1. bulk GaF3 (space group R-3c), etch reaction GaF3(s) + HCl(g) → GaF2Cl(g) + HF(g): RPBE//r2SCAN+rVV10 (remark: only r2SCAN+rVV10 has a lab check's verdict) overall reaction energy, normalized per atom removed 0.74 eV
2. amorphous HfO2 with 6.7 F/nm², reaction Hf* + 4 F* + 2 CO(g) → Hf vacancy + HfF4(CO)2(g) at a top Hf atom (originally bonded to 5 F and 1 O), 1.19 nm^2 surface supercell: ωB97M-V//r2SCAN+rVV10 (remark: not checked against measurements; one patch of a glass that a learned potential made; the surface is metastable, as it has a lower form) overall reaction energy, normalized per atom removed 3.93 eV
3. α-AlF3(01-12) at its fivefold site, reaction Al* + 3 F* + TMEDA(g) → Al vacancy + AlF3(TMEDA)(g) (TMEDA = tetramethylethylenediamine) at a top Al atom (originally bonded to 5 F), 1.92 nm² cell: r2SCAN+rVV10 (remark: not checked against measurements) overall reaction energy, normalized per atom removed 3.39 eV
4. Cu(111) with an adatom, reaction Cu* + H(Me2amd)(g) → Cu(Me2amd)(g) + 0.5 H2(g) (Me2amd = N,N'-dimethylacetamidinate) at the added Cu atom (originally bonded to 3 Cu), 1.37 nm² cell: r2SCAN+rVV10 (remark: not checked against measurements) overall reaction energy, normalized per atom removed 2.41 eV
5. bulk ZrF4 crystal (space group C2/c), etch reaction ZrF4(s) + CF3COOH(g) → ZrF3(CF3COO)(g) + HF(g): ωB97M-V//r2SCAN+rVV10 (remark: only r2SCAN+rVV10 has a lab check's verdict) overall reaction energy, normalized per atom removed 2.88 eV
6. HfF4(100), reaction Hf* + 4 F* + 2 HBr(g) → Hf vacancy + HfF2Br2(g) + 2 HF(g) at a top Hf atom (originally bonded to 6 F), 1.52 nm² cell: r2SCAN+rVV10 (remark: this method missed its lab check on which materials etch) overall reaction energy, normalized per atom removed 4.01 eV
7. non-crystalline HfF4, reaction Hf* + 4 F* + 2 HI(g) → Hf vacancy + HfF2I2(g) + 2 HF(g) at a top Hf atom (originally bonded to 6 F), 1.39 nm^2 surface supercell: ωB97M-V//r2SCAN+rVV10 (remark: r2SCAN+rVV10 missed its lab check on which materials etch; one site of one small amorphous model) overall reaction energy, normalized per atom removed 3.71 eV
8. ScF3 (100) facet at its site of sixfold coordination, reaction Sc* + 3 F* + Sn(acac)2(g) → Sc vacancy + ScF2(acac)(g) + SnF(acac)(g) at a top Sc atom (originally bonded to 6 F), 1.62 nm^2 surface supercell: HSE06-D3(BJ)//r2SCAN+rVV10 (remark: r2SCAN+rVV10 missed its lab check on which materials etch; includes a rearrangement of the surface; the vacancy's form may be peculiar to r2SCAN+rVV10) overall reaction energy, normalized per atom removed 3.91 eV
9. (10-14)-oriented NiCl2 surface, reaction Ni* + 2 Cl* + 2 CH3SH(g) → Ni vacancy + Ni(SCH3)2(g) + 2 HCl(g) at a top Ni atom (originally bonded to 5 Cl), 1.44 nm^2 surface supercell: RPBE//r2SCAN+rVV10 (remark: r2SCAN+rVV10 missed its lab check on which materials etch; another spin state is close in energy; its electronic state is in doubt) overall reaction energy, normalized per atom removed 2.06 eV
10. LaF3(0001), reaction La* + 3 F* + HNMe2(g) → La vacancy + LaF2(NMe2)(g) + HF(g) at a top La atom (originally bonded to 9 F), 1.33 nm² cell: RPBE//r2SCAN+rVV10 (remark: r2SCAN+rVV10 missed its lab check on which materials etch) overall reaction energy, normalized per atom removed 4.57 eV
11. (10-14)-oriented MgCl2 surface, reaction Mg* + 2 Cl* + HBr(g) → Mg vacancy + MgClBr(g) + HCl(g) at a top Mg atom (originally bonded to 5 Cl), 1.56 nm^2 surface supercell: HSE06-D3(BJ)//r2SCAN+rVV10 (remark: r2SCAN+rVV10 missed its lab check on which materials etch) overall reaction energy, normalized per atom removed 3.37 eV
12. bulk LaCl3 crystal (space group P63/m), etch reaction LaCl3(s) + CO(g) → LaCl3(CO)(g): r2SCAN+rVV10 overall reaction energy, normalized per atom removed 2.98 eV
13. bulk ZnF2 crystal (space group P42/mnm), etch reaction ZnF2(s) + 2 CH4(g) → Zn(CH3)2(g) + 2 HF(g): ωB97M-V//r2SCAN+rVV10 (remark: only r2SCAN+rVV10 has a lab check's verdict) overall reaction energy, normalized per atom removed 4.42 eV
14. bulk CoCl2 crystal (space group R-3m), etch reaction CoCl2(s) + THF(g) → CoCl2(THF)(g): HSE06-D3(BJ)//r2SCAN+rVV10 (remark: only r2SCAN+rVV10 has a lab check's verdict) overall reaction energy, normalized per atom removed 1.36 eV
15. clean In2O3(111), bixbyite (D5_3) structure, reaction In* + 3 HCl(g) + PMe3(g) → In vacancy holding 3 H + InCl3(PMe3)(g) at a top In atom (originally bonded to 5 O), 1.78 nm^2 surface supercell: r2SCAN+rVV10 (remark: not checked against measurements; the last uptake includes an O atom's return to its site) overall reaction energy, normalized per atom removed -2.90 eV
16. F-terminated m-HfO2(-111) (18.3 F nm⁻²), reaction Hf* + 4 F* + 4 Sn(acac)2(g) → Hf vacancy + Hf(acac)4(g) + 4 SnF(acac)(g) at a top Hf atom (originally bonded to already come out onto the surface, 6.3 Å from its site, and has 6 F), restructured surface, 1.31 nm² supercell: rev-vdW-DF2//r2SCAN+rVV10 (remark: r2SCAN+rVV10 missed its lab check on which materials etch; the surface has many rebuilt forms, and lower ones may exist; the surface is metastable, as it has a lower form) overall reaction energy, normalized per atom removed 1.55 eV